First-principles data

Compound & Space group & Case & Functional & Remark & Result \\
\hline
cubic molybdenum & Im-3m, No. 229 & interstitial S atom & LAK + defect scattering theory & - & residual resistivity in the dilute limit 13.0 μΩ cm per at.% \\
cubic aluminum & Fm-3m, No. 225 & Rh substitutional & LAK + defect scattering theory & - & residual resistivity in the dilute limit 4.23 μΩ cm per at.% \\
ZrSi2 & Cmcm & interstitial P & PBEsol + defect scattering theory & not checked against measurements; a host atom left its site as it relaxed & residual resistivity in the dilute limit (averaged over directions) 55.8 μΩ cm per at.% \\
cubic iridium & Fm-3m, No. 225 & Te substitutional & PBEsol + defect scattering theory & spin-orbit coupling would change it & residual resistivity in the dilute limit 4.80 μΩ cm per at.% \\
hexagonal ruthenium metal & P63/mmc, No. 194 & Ni substitutional & r²SCAN + defect scattering theory & - & residual resistivity in the dilute limit (averaged over directions) 2.84 μΩ cm per at.%; residual resistivity in the dilute limit (along a) 3.09 μΩ cm per at.%; residual resistivity in the dilute limit (along c) 2.34 μΩ cm per at.% \\
cubic gold & Fm-3m, No. 225 & Mg substitutional & PBEsol + defect scattering theory & spin-orbit coupling would change it & residual resistivity in the dilute limit 1.30 μΩ cm per at.% \\
tetragonal tungsten disilicide & I4/mmm, No. 139 & Ti at the W position & r²SCAN + defect scattering theory & not checked against measurements; only the initial slope, as a whole at.% may add far less; may not be converged with the cell's size & residual resistivity in the dilute limit (averaged over directions) 54.9 μΩ cm per at.%; residual resistivity in the dilute limit (along a) 62.7 μΩ cm per at.%; residual resistivity in the dilute limit (along c) 39.3 μΩ cm per at.% \\
orthorhombic Al3Ni & Pnma, No. 62 & interstitial Cl atom & RPBE + defect scattering theory & not checked against measurements; a host atom left its site as it relaxed & residual resistivity in the dilute limit (averaged over directions) 33.0 μΩ cm per at.% \\